## aluminum gallium phosphide (Al$_{5}$GaP$_{6}$) (No. 157)
r2SCAN+D3(BJ)-ATM results
lowest optical-branch frequency at the BZ center (negative for an imaginary mode): 102.7 cm-1

## barium strontium hafnium oxide (BaSr$_{2}$Hf$_{3}$O$_{9}$) (No. 164)
MACE-MPA-0+D3(BJ) (machine-learned potential) results
lowest optical-branch frequency at the BZ center (negative for an imaginary mode): -122.2 cm-1

## lithium palladium arsenide (LiPd$_{2}$As) (No. 225)
PBE+rVV10L results
lowest optical-branch frequency at the BZ center (negative for an imaginary mode): 106.2 cm-1

## Mo$_{2}$S$_{3}$Te (No. 156), ε_[0001] = -1.5%, uniaxial
PET-OMat-S+D3(BJ) (machine-learned potential) results
lowest optical-branch frequency at the BZ center (negative for an imaginary mode): 33.13 cm-1